Within HISS, V_O + N near the interface of a-Al₂O₃ on a-InGa₃Zn₂O₈ (0.3 Å into the amorphous InGa3Zn2O8 from interface 1) (remark: one site in one model; shallow levels aren't counted; a nearby site is lower; a lower state of another sort isn't counted; includes a wider rearrangement of the stack) is found to have a stable charge with the Fermi level at the VBM of amorphous InGa3Zn2O8 of 4 e and a stable charge with the Fermi level at the CBM of amorphous InGa3Zn2O8 of -1 e.